Simulation summary

Ga2BiAs (#122) / r2SCAN+rVV10 / interband contribution to ε_2 at 0.5 eV 3.1 / interband contribution to ε_2 at 0.75 eV 3.2 / interband contribution to ε_2 at 1 eV 3.6 / interband contribution to ε_2 at 1.25 eV 4.8 / interband contribution to ε_2 at 1.5 eV 13 / interband contribution to ε_2 at 2 eV 17
Y2CuAg (#123) / r²SCAN / interband contribution to ε_2 at 3 eV 5.5 / interband contribution to ε_2 at 5 eV 7.2
Nb5W5Mo2 (#12) / r²SCAN / interband contribution to ε_2 at 0.5 eV 67 / interband contribution to ε_2 at 0.75 eV 43 / interband contribution to ε_2 at 1 eV 34 / interband contribution to ε_2 at 1.25 eV 32 / interband contribution to ε_2 at 1.5 eV 29 / interband contribution to ε_2 at 2 eV 23
Sc3IrCu2 (#164) / r²SCAN / interband contribution to ε_2 at 0.5 eV 71 / interband contribution to ε_2 at 0.75 eV 39 / interband contribution to ε_2 at 1 eV 26 / interband contribution to ε_2 at 1.25 eV 14 / interband contribution to ε_2 at 1.5 eV 9.8 / interband contribution to ε_2 at 2 eV 10